Calculated properties

## surface decomposition of Mo(CH2CCH2)* to Mo* + CH2CCH2* over Mo(111)
harmonic transition-state theory on RPBE//rev-vdW-DF2 results
remark: the saddle has no imaginary mode on a rigid slab
log10(k_f/s⁻¹) at 200 °C: 5.1
log10(k_f/s⁻¹) at 300 °C: 6.6
log10(k_f/s⁻¹) at 400 °C: 7.6
log10 of the site-normalized backward rate constant in s⁻¹ at unit coverages, 300 °C: 7.8

## *AlClF → *AlF + *Cl on Al3Ti(110) (Al-terminated)
harmonic transition-state theory on RPBE//rev-vdW-DF2 results
log10(k_f/s⁻¹) at 200 °C: 8.3
log10(k_f/s⁻¹) at 300 °C: 9.2
log10(k_f/s⁻¹) at 400 °C: 9.7
log10 of the site-normalized backward rate constant in s⁻¹ at unit coverages, 300 °C: 12.0

## CH3C(CH)CH2* dissociation to CH3C(CH)CH* + H* over ε-TaN(10-11) with N termination
harmonic transition-state theory on optB88-vdW//rev-vdW-DF2 results
remark: the same calculation in rev-vdW-DF2 missed its lab check on barriers
log10(k_f/s⁻¹) at 200 °C: 7.4
log10(k_f/s⁻¹) at 300 °C: 8.5
log10(k_f/s⁻¹) at 400 °C: 9.2
log10 of the site-normalized backward rate constant in s⁻¹ at unit coverages, 300 °C: 1.9

## cyclo[C(CH2CH2)CH(O)CHCHCHCH]_ad + O_ad → cyclo[C(CH2CH)CH(O)CHCHCHCH]_ad + OH_ad on the (10-11) surface of Ru
harmonic transition-state theory on r2SCAN+rVV10//rev-vdW-DF2 results
remark: the same calculation in rev-vdW-DF2 missed its lab check on barriers
log10 k_fwd (s⁻¹ per site, unit coverages) at 200 °C: -0.2
log10 k_fwd (s⁻¹ per site, unit coverages) at 300 °C: 2.2
log10 k_fwd (s⁻¹ per site, unit coverages) at 400 °C: 3.8
log10 of the site-normalized backward rate constant in s⁻¹ at unit coverages, 300 °C: 3.6